Crystal & Space group & Method & Result \\
\hline
La$_3$InO$_6$ & Cmc2$_1$ & r2SCAN & density 6.33 g/cm³; energy above competing phases 29 meV/atom; cohesive energy 6.33 eV/atom \\
HfTe$_3$ & P2$_1$/m & r2SCAN & share of sunlight that a flat surface absorbs 56 %; plasmonic quality −ε1/ε2 at 633 nm 0.00; reflectance at 633 nm 42 %; transmittance of daylight through a film 10 nm thick 51 % \\